Computed values

Compound  Space group  System  Method  Remark  Result
TiVAl<sub>2</sub>  P4/mmm, #123  -  HSE06  -  density of states within about 0.4 eV of the Fermi level 0.453 states/eV per atom
Ba2TiO4  P21/c  Lu substituting for Ba (8-fold site), 1 in 8  HSE06  -  substitution energy 0.53 eV
In<sub>3</sub>Se(11-20) surface  R-3m, #166  9.8 Å thick  HSE06  -  density of states within about 0.2 eV of the Fermi level 0.363 states/eV per atom
ordered In<sub>0.125</sub>Ga<sub>0.625</sub>Al<sub>0.25</sub>N  P3m1, #156  Al<sub>i</sub><sup>0</sup>, 48-atom cell, μ<sub>i</sub> = μ<sub>i</sub>(pure element)  r2SCAN  -  defect formation energy 5.46 eV
KIrS2  R-3m  -  PBEsol  -  elastic Debye temperature 323.2 K
LiTiIrSi  F-43m, #216  Mg<sub>Li</sub>, sublattice concentration 1/16  r2SCAN  -  lattice constant a 5.966 Å; mean distance from the doped site to its 8 nearest neighbours 2.641 Å; change in volume per atom 0.526 %
BaAsF  Cmcm, #63  -  SevenNet-l3i5 (machine-learned potential)  without LO-TO splitting  top optical phonon 228 cm⁻¹
RbKSb2S4  C2  (100) surface, 11.4 Å film  HSE06  -  surface energy 0.22 J/m²
CsAgRuBr<sub>6</sub>  P312, #149  -  HSE06  doubtful: the cells may be in different spin or electronic states, so their differences needn't come from the stated change  largest spin moment on one atom 1.383 μB
YScInAl  F-43m  (110) surface, 12.5 Å film  v2-sregTM  -  work function 3.74 eV
CsTe<sub>2</sub>O<sub>6</sub>  Fd-3m, #227  Xe<sub>i</sub><sup>0</sup>, 36-atom host supercell  TM  doubtful: the cells may differ in a second way, such as a distortion that only some of them made, so their differences needn't come from the stated change  density of states within about 0.4 eV of the Fermi level 0.014 states/eV per atom
Ge<sub>2</sub>SnTe<sub>4</sub>(110) surface  C2/m, #12  3.9 Å thick  HSE06  doubtful  work function 4.66 eV